Simulation summary

Task: estimate the r2SCAN+SOC result for ZnPdZr4 (space group P4/mmm, no. 123).
Answer: D(E) averaged from about 0.2 eV below to about 0.2 eV above EF 0.661 states/eV per atom

Task: estimate the GGA-PBEsol result for PbGe8Si3 (space group P3m1).
Answer: formation energy 0.12 eV atom⁻¹

Q: What does GGA-PBEsol give for Sn7Ge4Si (space group P3m1) (remark: without LO-TO splitting)?
A: The highest-frequency Γ mode without LO–TO splitting is 311 cm-1.

Task: estimate the GGA-PBEsol result for HfMnN2 (space group P3m1, no. 156).
Answer: C13 194.2 GPa, C33 449.5 GPa, C44 70.00 GPa, Voigt-Reuss-Hill Poisson ratio ν_VRH 0.343, longitudinal sound velocity vl (polycrystalline) 6.213 km/s and polycrystalline shear wave velocity 3.040 km/s